Calculated properties

Crystal, System, Method, Result
H-precovered InN(0001), "reaction Ga(C2H5)3(g) + H* → Ga(C2H5)2* + C2H6(g) (exchange with a surface group; the molecule's C atom bonds to the surface group's H atom, and the rest of the molecule stays on the surface) at a surface In atom, H coverage of 3/4 monolayer, surface supercell of 1.30 nm²", r²SCAN+rVV10, net Bader charge of the reacting In atom at the saddle point 1.15 e; net Bader charge of the reacting H atom at the saddle point -0.17 e; net Bader charge of the reacting Ga atom at the saddle point 1.13 e; net Bader charge of the reacting C atom at the saddle point -0.28 e
otherwise clean GaN(10-10) surface, "reaction CH3* + H* → CH4(g) (recombinative desorption) at two bonded surface atoms (In-CH3 and N-H), in-plane supercell area 1.32 nm²", r²SCAN+rVV10, net Bader charge of the reacting In atom at the saddle point 1.61 e; net Bader charge of the reacting N atom at the saddle point -1.59 e; net Bader charge of the reacting H atom at the saddle point 0.35 e; net Bader charge of the reacting C atom at the saddle point -0.42 e